Computed values

crystal; symmetry; case; functional; remark; result; lab value
YBS3; C2/m; ε_biax = +2.25% in the (001) plane; PET-OMAD-S (machine-learned potential); -; volume 17.9 Å³/atom; -
β-germanium nitride; P63/m; +2.4% shear, axes [1-100] and [11-20]; GGA-PBEsol; -; static permittivity 10.2; Ge3N4 (phase not stated): static permittivity 6.5 (film)
TaCuGa2; P4/mmm; -; LDA; -; energy of formation -0.22 eV/atom; -
Cs4Cu4Te3Se; Cm; uniaxial strain ∥ [100]: -3%; GW (G0W0@PBEsol); -; calculated smallest direct gap 2.481 eV; -
tin sulfide (SnS3); P4/mmm; -; HSE; doubtful; "density of states within about 0.2 eV of the Fermi level 0.423 states/eV per atom; mean Fermi velocity 9.392 10⁵ m/s"; -
Nb3V2Ge; Cmmm; -; OFR2; doubtful: it includes the strain energy of another functional's geometry; energy of mixing from V5Ge and Nb5Ge in the Cmmm structure 47.57 meV/atom; -
V6SiAs; Pm-3; -; BLYP; -; volume 13.7 Å³/atom; -
PtAl; P3m1; -; rSCAN; -; volume 15.2 Å³/atom; -
Cd2PbSe2S2; Fmm2; -; r²SCAN; -; mean electron mass 0.17 m_e; -
titanium vanadium nitride (TiV2N); P4/nmm; -; r²SCAN; -; lowest optical phonon at the zone centre (negative if imaginary) 115.4 cm⁻¹; -
rhombohedral lanthanum ferrite; -; ε_biax = -1.2% in the (0001) plane; BEEF-vdW; doubtful; "energy relative to the unstrained cell 2.473 meV/atom; mean in-plane stress, positive in tension -2.943 GPa"; -
KNa2BN2; I4/mmm; -; WC; -; volume 15.2 Å³/atom; -